Computed values

GaNiTa (space group Cmcm, #63) / PBEsol / atomic volume 14.0 A^3/atom
ordered Si0.5Ge0.5SbSe3 (space group R-3, #148), ordered, space group R-3, 100% unlike pairs / HSE06+D3 / atomic volume 27.0 A^3/atom
BiMg2KCsSb (space group Aem2, #39) / optPBE-vdW / atomic volume 36.2 A^3/atom
Ca3Ag2Ga (space group P4/mmm), -2% biaxial strain in the (100) plane / PET-MAD-S 1.6 (machine-learned potential) / atomic volume 24.2 A^3/atom